formula	space group	system	functional	remark	result
Mn6Ge	C2/m	-	r2SCAN	-	average volume per atom 14 Å³/atom
Y8Rh3Pd21	P4mm	-	r2SCAN	-	magnetic moment 0.0 μ_B/atom
CuMg8Mn7O24	P-1	-	r2SCAN+U	the magnetic order is undecided	largest local moment 2.64 μB
LaMoN3	R-3c	-	r2SCAN	-	ρ 7.28 g/cc; cohesive energy (E_coh) 5.81 eV atom⁻¹; DOS at the Fermi level 0.232 per eV per atom
Li2CaSiO4	I-42m	-	r2SCAN	-	magnetic moment 0.0 μ_B/atom
NbVC	P3m1	-	r2SCAN	-	rigidity modulus 81 GPa; Young's modulus E 217 GPa
NaPtGa2	R-3m	-	r2SCAN+rVV10	-	rigidity modulus 22 GPa; Young's modulus E 56 GPa
Pd8InB	P3m1	(10-10)-oriented surface	PBEsol	-	surface energy 1.7 J/m²
ScGe (scandium monogermanide)	Cmcm	(111)-oriented surface	r2SCAN	-	surface energy 1.1 J/m²
BSe (boron monoselenide)	R3m	-	r2SCAN+D4	-	average volume per atom 16 Å³/atom
CoPd	Cmcm	(010)-oriented surface	RPBE	-	work function Φ 4.6 eV
TiMnAs	Pnma	-	r2SCAN	-	ρ 6.74 g/cc; cohesive energy (E_coh) 4.35 eV atom⁻¹; DOS at the Fermi level 0.258 per eV per atom
Pb8Ti15TcO39N	Pm	-	r2SCANh	-	magnetic moment 0.0 μ_B/atom
Fe3AlGeSi2	Pmma	-	r2SCAN	-	ρ 6.51 g/cc; energy relative to the most stable decomposition products 59 meV/atom; cohesive energy (E_coh) 4.59 eV atom⁻¹; DOS at the Fermi level 0.30 per eV per atom
Mg3Pt5B	Pmc2_1	(031)-oriented surface	r2SCAN	-	surface energy 1.6 J/m²
K6Li4Ba5Mg5H30	R3m	-	DD-RSH-CAM with spin-orbit coupling	-	computed energy band gap 3.5 eV